Mg4ZnSe5 [R-3m] by r²SCAN -> enthalpy of formation -1.3 eV atom⁻¹
HfZrO [P3m1] by DFT-LDA -> enthalpy of formation -2.0 eV atom⁻¹
trigonal AlGa5N6 [P31m, No. 157] by GGA-PBEsol -> enthalpy of formation -0.7 eV atom⁻¹
trigonal IrWNbO9 [P3m1, No. 156] by GGA-PBEsol -> enthalpy of formation -1.7 eV atom⁻¹